With r2SCANh, we obtain for Cd$_4$Hg$_2$MgZnTe$_8$ (P1) (remark: doubtful: it includes the strain energy of another functional's geometry) a Cd$_2$HgZnTe$_4$–Cd$_2$HgMgTe$_4$ mixing energy (Cm endmembers as reference) of 0.510 meV atom⁻¹.